Calculations on trigonal GaTlPAs (space group P3m1, #156) (under uniaxial strain of +2% in the [0001] direction, other dimensions fixed) with PBE (remark: doubtful) yield a N(E) within ~0.2 eV of E_F of 0.046 states/eV per atom.

With PBEsol, we obtain for bcc iron (space group Im-3m, #229) a N(E) within ~0.2 eV of E_F of 0.948 states/eV per atom, a ⟨v_F⟩ of 4.168 10⁵ m/s, a degree of spin polarisation around E_F of 44.40 % and a highest spin moment of any atom of 2.071 μ_B. Experimentally, it has an ordered moment of 2.18 μB (for Fe, spin moment, 3d plus 4s, neutron diffraction).

Calculations on Ti3NbN4 (space group P4/mmm) with PBE yield a N(E) within ~0.2 eV of E_F of 0.428 states/eV per atom.

Calculations on tetragonal Nb2Se5 (space group I4/mmm, #139) (P = 6 GPa) with optB86b-vdW yield a N(E) within ~0.2 eV of E_F of 0.709 states/eV per atom.

Calculations on cubic MoTi (space group Pm-3m, #221) with PBEsol yield a N(E) within ~0.2 eV of E_F of 1.688 states/eV per atom and a ⟨v_F⟩ of 4.241 10⁵ m/s.

With LAK, we obtain for rhombohedral SnGe3 (space group R3m, #160) (+1% isotropic strain within the (0001) plane) a N(E) within ~0.2 eV of E_F of 0.026 states/eV per atom.

Calculations on monoclinic PtWS4 (space group P2/m, #10) (lattice parameters set to WPtSe4 values) with rVV10 yield a N(E) within ~0.2 eV of E_F of 0.514 states/eV per atom.

With PBE, we obtain for HfMoN2 (space group P-6m2) (+1.5% shear strain between [11-20] and [1-100]) a N(E) within ~0.2 eV of E_F of 0.423 states/eV per atom and a ⟨v_F⟩ of 4.909 10⁵ m/s.

Calculations on NbMoSe4 (space group Cm) with rev-vdW-DF2 yield a N(E) within ~0.2 eV of E_F of 0.585 states/eV per atom.

With PBEsol, we obtain for tetragonal Ni3Co2Fe5 (space group P4/mmm, #123) ([001]–[110] shear strain: +1.12%) a N(E) within ~0.2 eV of E_F of 0.935 states/eV per atom, a degree of spin polarisation around E_F of -29.40 %, a highest spin moment of any atom of 2.547 μ_B, a strain-induced change in total energy of 0.560 meV/atom and a shear stress σ_s of 1.475 GPa.

With SCAN, we obtain for TiVSi4 (space group F222) (+2% biaxial strain in the (100) plane) a N(E) within ~0.2 eV of E_F of 0.350 states/eV per atom.

With r2SCAN+rVV10, we obtain for cubic actinium dihydride (AcH2) (space group Fm-3m, #225) (under uniaxial strain of -2.25% in the [111] direction, other dimensions fixed) a N(E) within ~0.2 eV of E_F of 0.282 states/eV per atom, a ⟨v_F⟩ of 6.051 10⁵ m/s, a strain-induced change in total energy of 3.565 meV/atom and a uniaxial tensile stress (negative in compression) of -2.898 GPa.

Calculations on monoclinic WTi5C3 (space group Cm, #8) ([010]–[100] shear strain: +1.12%) with PBEsol yield a N(E) within ~0.2 eV of E_F of 0.611 states/eV per atom, a strain-induced change in total energy of 0.629 meV/atom and a shear stress σ_s of 1.397 GPa.

Calculations on monoclinic ReMoC2Te2 (space group P2/m, #10) with LDA yield a N(E) within ~0.2 eV of E_F of 0.475 states/eV per atom.

Calculations on tetragonal Sn3CGe2 (space group I-4m2, #119) with PBEsol+D3 yield a N(E) within ~0.2 eV of E_F of 0.189 states/eV per atom.

With LDA, we obtain for PtTe (space group R-3m) (+1% uniaxial strain along [1-100]) a N(E) within ~0.2 eV of E_F of 0.492 states/eV per atom, a ⟨v_F⟩ of 7.813 10⁵ m/s, a strain-induced change in total energy of 0.588 meV/atom and a uniaxial tensile stress (negative in compression) of 0.812 GPa.

With LDA, we obtain for rhombohedral AlInPSb (space group R3m, #160) (-2% isotropic strain within the (0001) plane) a N(E) within ~0.2 eV of E_F of 0.130 states/eV per atom, a strain-induced change in total energy of 7.511 meV/atom and a mean in-plane stress (negative in compression) of -2.204 GPa.

Calculations on PdCu2AuSn2 (space group I4mm) with WC yield a N(E) within ~0.2 eV of E_F of 0.293 states/eV per atom.

With r²SCAN, we obtain for α-magnesium metal (P = 1.5 GPa) a N(E) within ~0.2 eV of E_F of 0.375 states/eV per atom, an isotropically averaged Drude plasma energy of 7.350 eV, an intraband plasma frequency ω_p (E ∥ ab) of 7.101 eV, a c-axis Drude plasma frequency of 7.825 eV, a mean ρ_0 × λ over crystal directions of 10.41 10⁻¹⁶ Ω m² and a basal-plane ρλ of 11.03 10⁻¹⁶ Ω m².

With AM05, we obtain for CuFeCl4 (space group Cmmm) (remark: doubtful: it relaxed to a cell whose proportions differ from the given one's by over 8%) a N(E) within ~0.2 eV of E_F of 0.736 states/eV per atom, a degree of spin polarisation around E_F of -17.65 % and a highest spin moment of any atom of 3.641 μ_B.

Calculations on an atomically thin sheet of yttrium monochloride (YCl) (biaxial in-plane strain ε = +2.4%) with rSCAN yield a N(E) within ~0.2 eV of E_F of 1.784 states/eV per atom, a strain-induced change in total energy of 5.251 meV/atom and an average in-plane stress (tensile positive) of 1.411 N/m.

With PBEsol, we obtain for tetragonal GaZn4Ni5 (space group P4/m, #83) a N(E) within ~0.2 eV of E_F of 0.535 states/eV per atom.

Calculations on orthorhombic Al2CuAgNi2 (space group Amm2, #38) (+1.2% isotropic strain within the (001) plane) with TPSS yield a N(E) within ~0.2 eV of E_F of 0.388 states/eV per atom.

Calculations on trigonal SnZrTe4 (space group P-3m1, #164) with LDA yield a N(E) within ~0.2 eV of E_F of 0.360 states/eV per atom.

Calculations on orthorhombic AlY2Si2 (space group Immm, #71) with SCAN yield a N(E) within ~0.2 eV of E_F of 0.442 states/eV per atom.

Calculations on hexagonal InScZrC (space group P-6m2, #187) (-3% isotropic strain within the (10-10) plane) with PBEsol yield a N(E) within ~0.2 eV of E_F of 0.590 states/eV per atom, a strain-induced change in total energy of 25.21 meV/atom and a mean in-plane stress (negative in compression) of -7.759 GPa.

Calculations on rhombohedral GeSb2Se4 (space group R-3m, #166) with vdW-DF-C09 (remark: doubtful) yield a N(E) within ~0.2 eV of E_F of 0.308 states/eV per atom.

With PBE+rVV10L, we obtain for Zr3Se4Te2 (space group C2/m) (at 1.5 GPa) (remark: doubtful) a N(E) within ~0.2 eV of E_F of 0.159 states/eV per atom.

With PW91, we obtain for tetragonal Pd3Pt3La2 (space group P-4m2, #115) (+1% isotropic strain within the (100) plane) (remark: doubtful) a N(E) within ~0.2 eV of E_F of 0.456 states/eV per atom.

With PBE, we obtain for BeFeNi2 (space group P4/mmm) (+2.25% biaxial strain in the (001) plane, other dimensions held) a N(E) within ~0.2 eV of E_F of 0.559 states/eV per atom, a degree of spin polarisation around E_F of -24.89 %, a highest spin moment of any atom of 2.724 μ_B, a strain-induced change in total energy of 11.10 meV/atom and a mean in-plane stress (negative in compression) of 7.650 GPa.

With r²SCAN, we obtain for trigonal SnGe5Si2 (space group P3m1, #156) (under uniaxial strain of -1.5% in the [0001] direction, other dimensions fixed) a N(E) within ~0.2 eV of E_F of 0.054 states/eV per atom, a strain-induced change in total energy of 2.995 meV/atom and a uniaxial tensile stress (negative in compression) of -2.585 GPa.

Calculations on orthorhombic Ti4HfC2N3 (space group Imm2, #44) (+2% isotropic strain within the (001) plane) with PBE yield a N(E) within ~0.2 eV of E_F of 0.334 states/eV per atom, a strain-induced change in total energy of 14.19 meV/atom and a mean in-plane stress (negative in compression) of 10.86 GPa.